| crystal | system | method | remark | FS energy referenced to the separated reactants, neutral site and gas-phase HF [eV] |
|---|---|---|---|---|
| regular Al-O bond near the interface of Al2O3 on Ge(001) | 0.9 Å into the amorphous Al2O3 from interface 1, the upper (001) face of Ge against Al2O3, total charge 0, reaction: Al-O + HF → Al-F + H-O | HSE06 | one path at one site in one model; the end is hardly a minimum; not checked against measurements | 0.78 |
| missing O atom near the interface of a Si4O5N2 film on Si(001) | 0.8 Å into the amorphous Si4O5N2 from interface 1, total charge 0, reaction: among the atoms of Si-Si + HF, a step that breaks F-H and forms Si-F and Si-H | r2SCAN | one path at one site in one model; an end point may not be fully relaxed; may include a change elsewhere in the stack; the path dips below its end; the products have a lower arrangement; not checked against measurements | -2.71 |